Simulation summary

crystal & symmetry & system & measured & theory & result \\
\hline
gadolinium oxynitrate (GdO(NO$_3$)) & Aem2, No. 39 & - & - & HSE06 & theoretical band gap 4.8 eV \\
Ca1 Ce3 Se4 & C2/m, No. 12 & - & - & r2SCAN+rVV10 & net magnetic moment 0.0 μB per atom \\
Ge1 S3 Sn1 & P2$_1$/c, No. 14 & - & - & r2SCAN+rVV10 & formation energy -0.5 eV per atom \\
AlTi4Te8 & F-43m & - & - & r2SCAN+rVV10 & theoretical band gap 0.1 eV \\
Ge1 Nb6 Sb1 & Pm$\bar{3}$, No. 200 & - & - & r2SCAN & volume 18 Å³ per atom \\
aluminium arsenite (AlAsO$_3$) & R$\bar{3}$, No. 148 & - & - & HSE06 & theoretical least direct gap 5.69 eV; theoretical band gap with spin-orbit coupling 5.10 eV \\
Cr1 O3 V1 & R3c, No. 161 & (01$\bar{1}$2) surface & - & r2SCAN+U & adsorption energy of CO on a metal or metalloid ion -0.92 eV \\
C18 Co1 Hf36 Si17 & Amm2, No. 38 & - & - & r2SCAN & volume 15 Å³ per atom \\
Ge1 Hg2 O4 & Pnma, No. 62 & - & - & HSE06 & theoretical least direct gap 1.48 eV \\
AlSiSe3 & P-31m & (0001) surface & - & r2SCAN+rVV10 & surface energy 0.1 J/m² \\
Ca8 Mo15 O32 W1 & C2, No. 5 & - & - & r2SCAN+U & formation energy -2.3 eV per atom \\
vanadium(III) oxide bromide (VOBr) & Pmmn, No. 59 & - & density 4.53 g/cm³ (X-ray density) & r2SCAN+rVV10 & density 4.54 g/cm³; energy above competing phases 17 meV/atom; cohesive energy 5.09 eV/atom \\